The initial uptake of tricarbonyl(cycloheptatriene)molybdenum after the inhibitor 3-hexyne (100 Pa; a layer with a one-molecule gap in each cell wherever it stays) on bare Mo(110) versus amorphous Si3N4 with 4.3 NH2 and 4.3 NH per nm² (precursor at 10 Pa) was studied in transition-state theory on r2SCAN+rVV10 (no better than guessing on published processes) (remark: this method missed its lab check on sticking probabilities; first steps on ideal surfaces, not a film's selectivity; one patch of a glass that a learned potential made; the slab has a lower form; this approach missed its lab check on selectivity; uptake on Mo(110) is rough), where its decadic logarithm of the uptake rate ratio r(Mo(110))/r(Si3N4) at 150 °C equals 13.5, its decadic logarithm of the uptake rate ratio r(Mo(110))/r(Si3N4) at 250 °C equals 12.0 and its decadic logarithm of the uptake rate ratio r(Mo(110))/r(Si3N4) at 350 °C equals 11.0.